First-principles data

| compound | theory | remark | mass density of the insulator [g/cm³] | electronic contribution to the insulator's dielectric constant |
|---|---|---|---|---|
| a-AlN/Ge$_7$Sn stack | r²SCAN | a learned potential made the glass; this method failed its lab check | 2.978 | 4.407 |
| a-Ba$_{0.7}$Ta$_{0.3}$O$_{1.45}$/Si$_3$Ge stack | r²SCAN | a learned potential made the glass; this method failed its lab check | 5.620 | 3.213 |
| a-Al$_{0.8}$Nd$_{0.2}$O$_{1.5}$/GaN stack | r²SCAN | a learned potential made the glass | 3.902 | 2.962 |
| a-Al$_{0.8}$Si$_{0.2}$O$_{1.6}$/InGaAs$_2$ stack | r²SCAN | a learned potential made the glass; this method failed its lab check | 2.727 | 2.516 |
| amorphous Ba0.8Ge0.2O1.2 on GaSb | r²SCAN | a learned potential made the glass; this method failed its lab check | 5.059 | 3.299 |
| a-BaO/SiGe stack | r²SCAN | a learned potential made the glass; this method failed its lab check | 5.281 | 3.736 |
| a-Ti$_{0.9}$Mg$_{0.1}$O$_{1.9}$/InP stack | r²SCAN | a learned potential made the glass; this method failed its lab check | 3.285 | 4.474 |
| a-Al$_{0.8}$Ta$_{0.2}$O$_{1.7}$/GaN stack | r²SCAN | a learned potential made the glass | 4.182 | 2.951 |
| a-TiO$_2$/Si stack | r²SCAN | a learned potential made the glass; this method failed its lab check | 3.211 | 4.547 |
| a-Al$_{0.6}$Nb$_{0.4}$O$_{1.9}$/GaAs stack | r²SCAN | a learned potential made the glass; this method failed its lab check | 3.545 | 3.342 |
| a-Al$_{0.9}$Ta$_{0.1}$O$_{1.6}$/GaN stack | r²SCAN | a learned potential made the glass | 3.754 | 2.881 |
| amorphous Al1O1.09N0.27 on GaN | r²SCAN | a learned potential made the glass | 2.942 | 2.980 |
| amorphous Ti0.7Hf0.3O1.71N0.19 on InGaP2 | r²SCAN | a learned potential made the glass; this method failed its lab check | 5.169 | 4.882 |
| a-Sr$_{0.7}$Si$_{0.3}$O$_{1.3}$/4H-SiC stack | r²SCAN | a learned potential made the glass | 3.875 | 2.813 |
| a-Al$_{0.7}$Si$_{0.3}$N$_{1.1}$/GaN stack | r²SCAN | a learned potential made the glass | 2.950 | 4.165 |
| a-Al$_{0.7}$Ge$_{0.3}$O$_{1.65}$/4H-SiC stack | r²SCAN | a learned potential made the glass | 3.229 | 2.636 |
| a-Al$_2$Ca$_2$O$_5$/4H-SiC stack | r²SCAN | a learned potential made the glass | 2.852 | 2.837 |
| a-Ti$_{0.8}$Lu$_{0.2}$O$_{1.9}$/GaN stack | r²SCAN | a learned potential made the glass | 4.570 | 4.560 |
| a-Sc$_{0.9}$Mg$_{0.1}$O$_{1.45}$/GaN stack | r²SCAN | a learned potential made the glass | 3.654 | 4.114 |
| a-Ba$_{0.8}$Y$_{0.2}$O$_{1.1}$/GaN stack | r²SCAN | a learned potential made the glass | 5.090 | 3.600 |
| a-Al$_{0.8}$Mg$_{0.2}$O$_{1.4}$/4H-SiC stack | r²SCAN | a learned potential made the glass | 2.905 | 2.667 |
| a-Ti$_{0.8}$Hf$_{0.2}$O$_2$/WS$_2$ monolayer stack | r²SCAN | a learned potential made the glass; this method failed its lab check | 4.379 | 4.513 |
| a-Al$_{0.8}$Si$_{0.2}$O$_{0.97}$N$_{0.42}$/4H-SiC stack | r²SCAN | a learned potential made the glass | 2.935 | 3.067 |
| amorphous Sr0.8Al0.2O1.1 on Si3Ge | r²SCAN | a learned potential made the glass; this method failed its lab check | 4.175 | 3.142 |
| a-TiO$_2$/WS$_2$ monolayer stack | r²SCAN | a learned potential made the glass; this method failed its lab check | 3.211 | 4.547 |
| a-Al$_{0.9}$Mg$_{0.1}$O$_{1.45}$/SiGe stack | r²SCAN | a learned potential made the glass; this method failed its lab check | 3.007 | 2.719 |
| amorphous Sc0.7Mg0.3O0.82N0.35 on monolayer WS2 | r²SCAN | a learned potential made the glass; this method failed its lab check | 3.471 | 4.699 |
| a-Ba$_{0.7}$Si$_{0.3}$O$_{1.3}$/GaN stack | r²SCAN | a learned potential made the glass | 4.654 | 3.020 |
| a-Ti$_{0.7}$Sc$_{0.3}$O$_{1.59}$N$_{0.18}$/MoS$_2$ monolayer stack | r²SCAN | a learned potential made the glass; this method failed its lab check | 3.625 | 5.127 |
| a-Ca$_{0.9}$Hf$_{0.1}$O$_{1.1}$/GaN stack | r²SCAN | a learned potential made the glass | 3.602 | 3.366 |
| a-Sc$_{0.6}$Al$_{0.4}$O$_{1.5}$/4H-SiC stack | r²SCAN | a learned potential made the glass | 3.443 | 3.622 |
| a-Sr$_{0.9}$Hf$_{0.1}$O$_{1.1}$/Si stack | r²SCAN | a learned potential made the glass; this method failed its lab check | 4.689 | 3.300 |